Crystal  Case  Method  Remark  log10 r (r in s⁻¹ per free site), from the gas phase at 1 Torr and 100 °C  log10 r (r in s⁻¹ per free site), from the gas phase at 1 Torr and 200 °C  log10 r (r in s⁻¹ per free site), from the gas phase at 1 Torr and 300 °C  log10 r (r in s⁻¹ per free site), from the gas phase at 1 Torr and 400 °C  log10 of the rate constant in s⁻¹ from the adsorbed state at 100 °C  log10 of the rate constant in s⁻¹ from the adsorbed state at 200 °C
silanol-terminated SiO2(101) in the α-cristobalite structure, α_OH = 4.9 OH/nm² (single silanols only)  reaction O-Hf(C5H5)(NMe2)2* + NH3 → O-Hf(NH2)(NMe2)2* + CpH (co-reactant's ligand exchange; following O-H* + HfCp(NMe2)3 → O-Hf(C5H5)(NMe2)2* + HNMe2; the grafted Hf is bonded to one O of the surface), lateral cell area of 1.63 nm²  transition-state theory on rev-vdW-DF2//r2SCAN+rVV10  r2SCAN+rVV10 missed its lab check on barriers; a barrierless path may exist; a higher saddle may lie on the way; the products lie above the transition state  -6.6  -4.6  -3.3  -2.3  -4.6  -0.9